{"compound": "O3 Pd1 Sr1", "space_group": "P6_322, No. 182", "method": "DFT-r2SCAN", "lattice parameter along the a axis [angstrom]": 5.712, "cell length c [angstrom]": 5.380, "volumetric mass density [g/cm^3]": 5.287, "avg. NN distance r_NN [angstrom]": 2.117, "average distance from Pd to its 6 nearest neighbors [angstrom]": 2.016}
{"compound": "Mo1 Ta1 W4", "space_group": "P-1, No. 2", "method": "DFT-r2SCAN", "lattice parameter along the a axis [angstrom]": 4.504, "b [angstrom]": 5.278, "cell length c [angstrom]": 5.283, "volumetric mass density [g/cm^3]": 17.36, "avg. NN distance r_NN [angstrom]": 2.744, "average distance from Ta to its 8 nearest neighbors [angstrom]": 2.768}